First-principles data

Crystal; System; Method; Remark; BE(Ni 2p3/2) relative to the Fermi edge with single-line experimental calibration [eV]
bare NiSi(010), in the setting Pnma, whose b is the shortest axis; "surface Ni atom (bonded to 5 Si, and to I of the adsorbate; level with the adsorbate-free surface's top heavy atom) beside intact adsorbed SiI4, coverage 0.89 per nm²"; r²SCAN ΔSCF on r²SCAN+rVV10 geometries; "its lab check passed, but had no case like this; the thin slab distorts; the surface is metastable, as it has a lower form; partly dissociated, with a bond stretched by over 18%; its calibration, in a metal, may not carry over; at best metastable, as a reacted form is lower"; 852.79
clean (111) surface of aluminum; "Ni atom (in C3NiO3; bonded to 3 C, and to 3 Al of the surface) of the adsorbed product of the step Ni(CO)4 → Ni(CO)3* + CO*, coverage = 0.91/nm2"; PBEsol ΔSCF on r²SCAN+rVV10 geometries; "its lab check passed, but had no case like this; its calibration, in a metal, may not carry over; the product may have lower forms; less sure for a transition metal in a compound"; 854.87